First-principles data

Within HSE06 hybrid DFT, a lead-on-magnesium substitution (PbMg) (site 5 of 7) in Mg14ZrAl (space group Amm2) (1 in every 28 substituted) is found to have a substitution energy E_sub of -0.25 eV.
Pb substituting for In (site 2 of 2) in Y9In3N2 (space group P-3m1) (1 in 6) was studied in rev-vdW-DF2 (remark: doubtful: it includes the strain energy of another functional's geometry), where its substitution energy E_sub equals 0.16 eV.